First-principles data

[r²SCAN+U] Na₂Ca₆Mn₈Si₁₅H₃O₄₂(BO₃) (space group P1, #1), neutral Si vacancy: vacancy-induced change in total magnetic moment = 0.00 Bohr magnetons
[r2SCAN] Tc2NiRu (space group Cmcm), neutral Ni vacancy: vacancy-induced change in total magnetic moment = 0.00 Bohr magnetons
[r²SCAN+rVV10] Na₂LiBiO₄ (space group P2/c, #13), neutral O vacancy: vacancy-induced change in total magnetic moment = 0.00 Bohr magnetons
[r²SCAN+rVV10] LiBiMgO₄ (space group P4₁22, #91), neutral O vacancy: vacancy-induced change in total magnetic moment = 0.00 Bohr magnetons